Calculated properties

GaAl3O6 (R-3) (R-3 order with 50% unlike pairs) was studied in PBEsol, where its ΔE relative to the R3 configuration equals 3.244 meV/atom.